{"compound": "oP10-chromium tetraboride", "system": "dilute B-site O", "method": "DFT (r2SCAN)", "ΔH_sol at saturation [eV]": 5.52, "ΔV [Å³ per solute atom]": 4.0}
{"compound": "SrNi4Sn2", "space_group": "I4/mcm", "system": "Mg at infinite dilution", "method": "DFT (r2SCAN)", "remark": "it replaces Sr", "ΔH_sol at saturation [eV]": 0.51, "ΔV [Å³ per solute atom]": -9.4}
{"compound": "SrCo2Ge2", "space_group": "I4/mmm", "system": "Cr at infinite dilution", "method": "DFT (r2SCAN)", "remark": "it replaces Co", "ΔH_sol at saturation [eV]": 0.52, "ΔV [Å³ per solute atom]": 3.7, "magnetic moment m of the solute [Bohr magnetons]": 3.0}
{"compound": "Ti8ON7", "space_group": "Fm-3m", "system": "Mo at infinite dilution", "method": "DFT (r2SCAN)", "remark": "it replaces Ti", "ΔH_sol at saturation [eV]": 2.22, "ΔV [Å³ per solute atom]": 0.7}
{"compound": "CsCl-type ruthenium monosilicide", "system": "Ir at infinite dilution", "method": "DFT (r2SCAN)", "remark": "it replaces Ru", "ΔH_sol at saturation [eV]": 0.75, "ΔV [Å³ per solute atom]": 1.8}
{"compound": "Cu3Au-type Ni3Pt", "system": "Co at infinite dilution", "method": "DFT (r2SCAN)", "remark": "it replaces Ni", "ΔH_sol at saturation [eV]": -0.02, "ΔV [Å³ per solute atom]": 0.4, "magnetic moment m of the solute [Bohr magnetons]": 2.1}
{"compound": "VGe2", "space_group": "P6222", "system": "dilute B solute on Ge's site", "method": "DFT (r2SCAN)", "ΔH_sol at saturation [eV]": 2.59, "ΔV [Å³ per solute atom]": -9.2}
{"compound": "Co2Al5", "space_group": "P63/mmc", "system": "Fe at infinite dilution", "method": "DFT (r2SCAN)", "remark": "it replaces Co", "ΔH_sol at saturation [eV]": 0.15, "ΔV [Å³ per solute atom]": 0.5}
{"compound": "In4As3Se", "space_group": "I-42m", "system": "dilute Se-site N", "method": "r2SCAN+rVV10", "ΔH_sol at saturation [eV]": -0.32, "ΔV [Å³ per solute atom]": -49.4}
{"compound": "DyRu2Si2", "space_group": "I4/mmm", "system": "dilute Zr solute", "method": "DFT (r2SCAN)", "remark": "it replaces Dy", "ΔH_sol at saturation [eV]": 0.18, "ΔV [Å³ per solute atom]": -5.0}
{"compound": "AlB2-type manganese diboride", "space_group": "P6/mmm", "system": "dilute B-site O", "method": "DFT (r2SCAN)", "ΔH_sol at saturation [eV]": 5.86, "ΔV [Å³ per solute atom]": 4.7}
{"compound": "LaNiBN", "space_group": "P4/nmm", "system": "dilute N-site O", "method": "DFT (r2SCAN)", "ΔH_sol at saturation [eV]": 0.88, "ΔV [Å³ per solute atom]": -0.8}
{"compound": "V2B3", "space_group": "Cmcm", "system": "dilute Ir solute", "method": "DFT (r2SCAN)", "remark": "it replaces V", "ΔH_sol at saturation [eV]": 0.69, "ΔV [Å³ per solute atom]": 2.2}
{"compound": "GdRu2SiC", "space_group": "Cmcm", "system": "dilute Al solute", "method": "DFT (r2SCAN)", "remark": "it replaces Si", "ΔH_sol at saturation [eV]": 0.18, "ΔV [Å³ per solute atom]": 3.3}
{"compound": "θ-CuAl2", "space_group": "I4/mcm", "system": "dilute Te solute", "method": "DFT (r2SCAN)", "remark": "it replaces Al", "ΔH_sol at saturation [eV]": 2.27, "ΔV [Å³ per solute atom]": 12.2, "strongest solute–vacancy binding energy among neighboring sites [eV]": 0.48}
{"compound": "PbOsO3", "space_group": "Fd-3m", "system": "Si at infinite dilution", "method": "DFT (r2SCAN)", "remark": "it replaces Os", "ΔH_sol at saturation [eV]": 1.45, "ΔV [Å³ per solute atom]": -9.3}
{"compound": "Sc8C4N", "space_group": "R-3m", "system": "dilute N-site O", "method": "DFT (r2SCAN)", "ΔH_sol at saturation [eV]": -0.11, "ΔV [Å³ per solute atom]": -1.1}
{"compound": "A15 trivanadium silicide", "space_group": "Pm-3n", "system": "P at infinite dilution", "method": "DFT (r2SCAN)", "remark": "it replaces Si", "ΔH_sol at saturation [eV]": 0.09, "ΔV [Å³ per solute atom]": -2.4}
{"compound": "HfMn6Ge6", "space_group": "P6/mmm", "system": "dilute Ge-site B", "method": "DFT (r2SCAN)", "ΔH_sol at saturation [eV]": 1.89, "ΔV [Å³ per solute atom]": -9.8}
{"compound": "θ-tantalum mononitride", "space_group": "P-6m2", "system": "W at infinite dilution", "method": "DFT (r2SCAN)", "remark": "it replaces Ta", "ΔH_sol at saturation [eV]": 0.27, "ΔV [Å³ per solute atom]": -1.6}
{"compound": "CoCu2Al7", "space_group": "P4/mnc", "system": "Zn at infinite dilution", "method": "DFT (r2SCAN)", "remark": "it replaces Al", "ΔH_sol at saturation [eV]": 0.10, "ΔV [Å³ per solute atom]": -1.1}
{"compound": "YB12", "space_group": "Fm-3m", "system": "dilute V solute on Y's site", "method": "DFT (r2SCAN)", "ΔH_sol at saturation [eV]": 2.81, "ΔV [Å³ per solute atom]": -5.2, "magnetic moment m of the solute [Bohr magnetons]": 1.1}
{"compound": "AlB2-type magnesium diboride", "space_group": "P6/mmm", "system": "Ir at infinite dilution", "method": "DFT (r2SCAN)", "remark": "it replaces Mg", "ΔH_sol at saturation [eV]": 0.87, "ΔV [Å³ per solute atom]": -6.0}
{"compound": "CaLaCo4B4", "space_group": "P4/mmm", "system": "dilute Cu solute", "method": "DFT (r2SCAN)", "remark": "it replaces Co", "ΔH_sol at saturation [eV]": 1.14, "ΔV [Å³ per solute atom]": -0.6}
{"compound": "Ti3B4", "space_group": "Immm", "system": "dilute Ge solute", "method": "DFT (r2SCAN)", "remark": "it replaces B", "ΔH_sol at saturation [eV]": 2.18, "ΔV [Å³ per solute atom]": 10.4}
{"compound": "1T-TiSe2", "space_group": "P-3m1", "system": "dilute S solute", "method": "r2SCAN+rVV10", "remark": "it replaces Se", "ΔH_sol at saturation [eV]": 0.02, "ΔV [Å³ per solute atom]": -2.9}
{"compound": "L10 iron palladium", "system": "W at infinite dilution", "method": "DFT (r2SCAN)", "remark": "it replaces Fe", "ΔH_sol at saturation [eV]": 0.85, "ΔV [Å³ per solute atom]": 2.8, "magnetic moment m of the solute [Bohr magnetons]": -0.6}
{"compound": "D022 titanium trialuminide", "system": "In at infinite dilution", "method": "DFT (r2SCAN)", "remark": "it replaces Al", "ΔH_sol at saturation [eV]": 0.46, "ΔV [Å³ per solute atom]": 6.7}
{"compound": "DyFeC2", "space_group": "Amm2", "system": "Ti at infinite dilution", "method": "DFT (r2SCAN)", "remark": "it replaces Fe; 4f moments left out", "ΔH_sol at saturation [eV]": 1.97, "ΔV [Å³ per solute atom]": 7.3, "magnetic moment m of the solute [Bohr magnetons]": 0.2}
{"compound": "Ba4Rh3NbO12", "space_group": "R-3m", "system": "dilute Ca solute", "method": "DFT (r2SCAN)", "remark": "it replaces Nb", "ΔH_sol at saturation [eV]": 0.49, "ΔV [Å³ per solute atom]": 12.3}
{"compound": "tricobalt boride (Co3B)", "space_group": "Pnma", "system": "Pd at infinite dilution", "method": "DFT (r2SCAN)", "remark": "it replaces Co", "ΔH_sol at saturation [eV]": 0.53, "ΔV [Å³ per solute atom]": 5.1, "magnetic moment m of the solute [Bohr magnetons]": 0.1}
{"compound": "HoMn4Al8", "space_group": "I4/mmm", "system": "Cu at infinite dilution", "method": "DFT (r2SCAN)", "remark": "it replaces Mn", "ΔH_sol at saturation [eV]": 0.09, "ΔV [Å³ per solute atom]": -1.3}